- cobalt on Ru sites in the RuAl(110) / N-terminated TiN(111) coincidence interface, one solute atom per 1.64 nm², matched at 13:21 surface cells, rotated by 11.3°, TiN strained by 1.7% and -1.2%: r²SCAN (remark: not checked against measurements; an idealized interface, with no sites tried inside the TiN; may not be fully relaxed; the host has moments that may be an artifact) free-surface segregation energy from a substitutional site in bulk RuAl (negative if bound) (solute on the RuAl fracture surface) -0.22 eV